First-principles data

| Formula | Functional | Interatomic distance from antimony to the chlorine atom of the leaving ligand in the reactant [angstrom] | Total Mayer-Wiberg bond order to the leaving ligand | Inverse compliance constant of the breaking bond [N/m] | Σq_Bader over the atoms of the leaving ligand, reactant state [e] | Bond snapping energy (electronic, unrelaxed fragments) [kJ mol⁻¹] |
|---|---|---|---|---|---|---|
| gas-phase reaction SbCl → Sb + Cl | PBE0-D3(BJ) | 2.338 | 1.02 | 224 | -0.55 | 314 |